An O atom (bonded to 4 In; 2.58 Å from the defect) at interstitial H (charge +1; as a hydroxyl; nearest metals In at 2.4 Å, In at 2.7 Å, Zn at 2.8 Å, Ga at 2.8 Å and In at 2.9 Å) in amorphous InGaZnO4 was studied in r²SCAN (remark: such values missed their lab check; a learned potential made the glass), where its ¹⁷O quadrupolar coupling constant C_Q equals -2.13 MHz and its electric-field-gradient (EFG) asymmetry η equals 0.43.